Formula & Case & Functional & Remark & Result \\
\hline
bare Cu(111) & reaction [C4H9S]* + Ru(tmm)(CO)3 → [C4H9S]Ru(tmm)(CO)2* + CO (Ru(tmm)(CO)3 = tricarbonyl(trimethylenemethane)ruthenium) at a full inhibitor layer of butanethiol (bound by BuSH → C4H9S* + ½ H2; 6.1 per nm²), less one molecule per cell,, 1.48 nm² cell, gas at 10 Pa & transition-state theory on rev-vdW-DF2//r²SCAN+rVV10 & not checked against measurements; a higher saddle may lie on the way; from a constrained structure, not a true saddle; with estimated vibrations & log₁₀ of the net reaction rate per surface site (s⁻¹) at 150 °C, side reactions ignored -32.4; log₁₀ of the net reaction rate per surface site (s⁻¹) at 250 °C, side reactions ignored -26.3; log₁₀ of the net reaction rate per surface site (s⁻¹) at 350 °C, side reactions ignored -22.2 \\
Al$_2$O$_3$(0001) (α phase, bare surface) & reaction Al* + 3 HCl(g) + 2 CO(g) → Al vacancy holding 3 H + AlCl3(CO)2(g) at a top Al atom (originally bonded to 3 O), 1.37 nm² surface cell & HSE06-D3(BJ)//r²SCAN+rVV10 & not checked against measurements; the last uptake includes an O atom's return to its site & total reaction energy per atom removed -2.11 eV \\
otherwise H-covered Si(001)-2×1 under +3.0% in-plane strain & reaction Cl* + H* → HCl(g) (recombinative desorption) at the two atoms of one dimer (Si-Cl and Si-H), 2.51 nm² surface cell & RPBE//r²SCAN+rVV10 & not checked against measurements & reaction energy ΔE$_r$ to the isolated products 2.51 eV; reaction energy with products still adsorbed 2.46 eV; E$_{des}$ of the gaseous product 0.05 eV \\
clean NiAl(110) & surface Al atom (bonded to 6 Ni and 4 Al, and to C of the adsorbate; level with the adsorbate-free surface's top heavy atom) beside reacted ZnMe2 (split into CH3Zn (on Al and Ni) and CH3 (on Al and Ni)), adsorbate coverage of 1.08 per nm² & PBEsol ΔSCF on r²SCAN+rVV10 geometries & its lab check passed, but had no case like this; its calibration, in a metal, may not carry over; other products may be lower & binding energy of the Al 2p3/2 photoemission line (zero at the Fermi level, calibrated using one measured line) 72.74 eV \\